GGA-PBE run on BaCoSi (No. 14) finished: magnetization M = 0.00 μB per atom
PBE+D3(BJ) run on HfVS4 (P-6m2), +1.6% biaxial strain in the (0001) plane finished: magnetization M = 0.13 μB per atom
GGA-PBE run on Mn6Au8Zn15 (Fm-3m) finished: magnetization M = 0.75 μB per atom
GGA-PBEsol run on AgCrS2 (No. 160), (0001) plane strained biaxially by -2% finished: magnetization M = 0.75 μB per atom